We ran r²SCAN on Ni3PdAl4 [P4/mmm, no. 123] and found that its average Bader volume of Ni is 17.5 Å3, its average Bader volume of Pd is 22.2 Å3 and its average Bader volume of Al is 6.1 Å3.
When LaCr3Ti4O12 [Im-3] is calculated with r²SCAN+U, the Bader partial charge averaged over La sites is 2.12 e, the Bader partial charge averaged over Cr sites is 1.49 e, the Bader partial charge averaged over Ti sites is 2.31 e and the Bader partial charge averaged over O sites is -1.32 e.